First-principles data

Crystal  Space group  Case  Theory  Remark  Result
LiAgZn4Al2O8  Pc  -  DFT (r2SCAN)  -  enthalpy of formation -2.06 eV atom⁻¹
NaLiTlMgSbSe4  P6_3mc  -  DFT (r2SCAN)  -  bulk modulus K 37 GPa
V5O12  P-1  -  r2SCAN+U  -  ρ 2.89 g/cm³; formation energy ΔEcp relative to the most competing phases 27 meV atom⁻¹
SnSb2  R-3m  -  rev-vdW-DF2  -  net spin moment 0.00 μB per atom
Hf2N2Te  P-3m1  -  DFT (r2SCAN)  -  bulk modulus K 150 GPa
LiHTeO4  Pc  -  hybrid DFT (HSE06)  -  calculated direct band gap 4.48 eV
PbZnO2  P-3m1  -  DFT (r2SCAN)  -  ρ 6.94 g/cm³; formation energy ΔEcp relative to the most competing phases 62 meV atom⁻¹; cohesion energy 3.87 eV atom⁻¹
Sc7Ge2B10Bi  P3m1  -  DFT (r2SCAN)  -  volume 12.9 Å3/atom
pyrochlore samarium pyrogermanate  -  -  r2SCAN+rVV10  -  enthalpy of formation -2.85 eV atom⁻¹
Bi3Sb2Te2  C2/m  -  r2SCAN+rVV10  -  bulk modulus K 39 GPa
Cs2NiSb2  Cmcm  -  DFT (r2SCAN)  -  bulk modulus K 16 GPa
Pd2AlO6  P4_2/mnm  (110) face  DFT (r2SCAN)  -  surface energy 1.19 J/m^2
Ta4MoFe  P4/mmm  (001) face  DFT (r2SCAN)  -  surface energy 2.91 J/m^2
Ba2Cu(AsO4)2  C2/m  -  r2SCAN+U  -  largest site-resolved magnetic moment 0.71 μB; magnetic polarization J 0.00 T; energy of the lowest non-ferromagnetic order relative to the ferromagnetic state -10 meV per magnetic atom
CsErO2  P6_3/mmc  -  hybrid DFT (HSE06)  4f levels left out  calculated Eg 4.14 eV
NaAlGe  P4/nmm  -  r2SCAN+rVV10  -  bulk modulus K 43 GPa